Computed values

| crystal | symmetry | method | calculated bandgap energy [eV] |
|---|---|---|---|
| VMo3Ru4 | P-6m2 | PBEsol+SOC | 0.00 |